DFT results

ωB97X-D3(BJ) gives gaseous TaH2Cl3⁻ (doublet, anion of: trichlorodihydridotantalum) a largest Cl-Ta-H angle of 121 degrees and a H-Ta-H angle of 119 degrees.